Calculated properties

crystal	symmetry	case	functional	distance from the W atom to its nearest neighbour, As (charge +1) [Å]	displacement of the W atom from the lattice site (charge +1) [Å]	distance from the W atom to its nearest neighbour, As (charge 0) [Å]	displacement of the W atom from the lattice site (charge 0) [Å]	distance from the W atom to its nearest neighbour, As (charge -1) [Å]	displacement of the W atom from the lattice site (charge -1) [Å]
Al8SbAs7	F-43m	substitutional W on the Al site (WAl), ordered alloy, 16e site, 3 As + 1 Sb neighbours at a mean 2.49 Å	DD-RSH-CAM	2.47	0.09	2.49	0.20	2.51	0.41